Simulation summary

tetragonal Al8Si (space group I4/mmm) by r2SCAN -> mean imaginary part of the interband dielectric function from 800 to 2500 nm 64
YZr2Cu6 (space group P6/mmm) by r2SCAN -> mean imaginary part of the interband dielectric function from 800 to 2500 nm 52
HfTaSe4 (space group C2/m) by r²SCAN+rVV10 -> mean imaginary part of the interband dielectric function from 800 to 2500 nm 4.3
Mn2Co4Ga2C (space group I4/mmm) by r2SCAN -> mean imaginary part of the interband dielectric function from 800 to 2500 nm 24